Simulation summary

We ran BEEF-vdW on FeSi-type PtAl and found that its average DOS within approximately ±0.4 eV of the Fermi level is 0.245 states/eV per atom.

When a neutral Pd-on-Ti antisite (site 3 of 3) in Ti5Pd3 in P4/mmm (32-atom cell, Ti-rich) is calculated with r2SCAN, the formation energy is 1.5 eV.

When neutral antisite Zn on the Sn sublattice (ZnSn) in ZnGa₂SnN₄ in I4̄ (supercell size: 40 atoms, reference: pure elements) is calculated with r2SCAN, the formation energy is 2.8 eV.

We ran r2SCAN on HgGa₄Sb₄Te in R3m and found that its unit cell dimension a is 4.379 Å and its unit cell dimension c is 54.23 Å.

We ran PET-MAD-S 1.6 (machine-learned potential) on Cu₄InSb in F4̄3m and found that its mean atomic volume is 15 Å³ per atom.

When the YNiSiN(1 0 0) surface in P4/nmm (t_film = 3.6 Å) is calculated with mBEEF, the calculated energy band gap is 0.0 eV.

When the Fe₂Co₂Al(0001) surface in R3̄m (t_film = 4.1 Å) is calculated with r2SCAN, the electron work function is 4.0 eV.

We ran PBEsol on the YTaN₂O(1 1 0) surface in Pmc2₁ (t_film = 6.3 Å) and found that its electron affinity is 4.0 eV.

We ran PBEsol on Pd₃Cu₃Sn₂ in Pmmm and found that its mean atomic volume is 15 Å³ per atom.

When WNi₇ in P6̄m2 is calculated with HISS, the average DOS within approximately ±0.4 eV of the Fermi level is 0.468 states/eV per atom.

When the Ru₃Ni(112̄0) surface in P6̄m2 (t_film = 5.3 Å) is calculated with r2SCAN (remark: doubtful), the electron work function is 4.4 eV.

In the lab, LaTiO3 (orthorhombic perovskite, Pnma) shows a band gap of 0.2 eV (Mott gap). When LaTiO₃ in C2/m is calculated with optB86b-vdW, the calculated energy band gap is 0.0 eV.